Simulation summary

According to optB88-vdW//rev-vdW-DF2, the reaction Ru(EtCp)(dmpd)* → Ru(EtCp)* + dmpd* on Ru(0001) precovered with 5.0 H per nm² (1.59 nm² cell, dmpd: 2,4-dimethylpentadienyl) (remark: the same calculation in rev-vdW-DF2 missed its lab check on clean surfaces' barriers; the search may have missed a lower arrangement of the layer; DFT didn't follow the whole path; the clean surface's value is doubtful) has a ΔE_a,app (covered − clean), with gas-phase reference states of -0.05 eV.
At the rev-vdW-DF2 level, the elementary step MoBr4* → MoBr3* + Br* on N-covered Mo(110) with 8.0 preadsorbed N atoms per nm² (surface cell area 1.12 nm²) (remark: this method missed its lab check on clean surfaces' barriers; the saddle has no imaginary mode on a rigid slab; the layer rearranges into a higher form than its reference, and a lower one may exist; the clean surface's value is doubtful) shows a ΔE_a,app (covered − clean), with gas-phase reference states of 3.30 eV.
According to rev-vdW-DF2, H2* dissociation to 2 H* on Cp/Rh(111) at 1.3 Cp/nm² (surface cell area 1.57 nm²) (remark: this method missed its lab check on clean surfaces' barriers; the clean surface's cell may differ in width) has a ΔE_a,app (covered − clean), with gas-phase reference states of 0.05 eV.